monoclinic LiBeN (P2₁/c) by DFT-r2SCAN → band gap pressure coefficient -9.2 meV/GPa, theoretical V(dE_g/dV) 0.83 eV, theoretical aV (lowest direct gap) 0.79 eV, bulk modulus B 90.0 GPa
ZrNb2Al4 (I4/mmm) by DFT-r2SCAN → EFG tensor eigenvalue Vzz for Zr 3.55 ×10²¹ V/m², asymmetry parameter η of the Zr EFG tensor 0.00, absolute value of the nuclear quadrupole coupling constant of zirconium 15.1 MHz, maximum zirconium nuclear quadrupole resonance (NQR) frequency 4.53 MHz, EFG tensor eigenvalue Vzz for Nb -8.45 ×10²¹ V/m², asymmetry parameter η of the Nb EFG tensor 0.00
Na2PdP2O7 (C2/c) by DFT-r2SCAN → number of electrons in occupied 4d states per Pd atom 8.6, occupied Pd 4d band center relative to the valence band maximum -1.36 eV, number of electrons in occupied 3p states per P atom 1.1, occupied P 3p band center relative to the valence band maximum -6.29 eV, number of electrons in occupied 2p states per O atom 5.0, occupied O 2p band center relative to the valence band maximum -3.98 eV
hexagonal SrPt₂Zn₃ (P6/mmm) by DFT-r2SCAN → nearest-neighbour Pt–Zn distance 2.60 Å, nearest-neighbour Sr–Pt distance 3.22 Å
hexagonal MgMn₄GaC₂ (P6̄m2) by DFT-r2SCAN → ħω_p (intraband, unscreened) 2.26 eV, minimum unscreened plasma energy over polarizations 2.20 eV, energy of the lowest-lying plasmon 13.33 eV, total solar absorptance of an opaque surface 45 %, luminous transmittance of a 10 nm thick film 23 %, width of the photon-energy range with hyperbolic dispersion 0.00 eV
monoclinic Li₅TaO₅ (C2/c) by DFT-r2SCAN → n-type DOS effective mass 0.77 m0, 300 K effective density of conduction-band states NC 1.7e+19 cm⁻³, energy separation between the two lowest conduction bands 0.49 eV, effective hole mass 3.6 m0, mdh* 11 m0, effective DOS Nv (T = 300 K) 9.3e+20 cm⁻³
tetragonal SrRhPdGe₂ (P4/nmm) by DFT-r2SCAN → absorption cross section per unit volume of a small sphere in water from 400 to 700 nm 26 μm²/μm³, absorption cross section per unit volume of a small sphere in water from 700 to 1350 nm 5.2 μm²/μm³
monoclinic CaMgGe₂O₆ (C2/c) by DFT-r2SCAN → E_f -2.4 eV atom⁻¹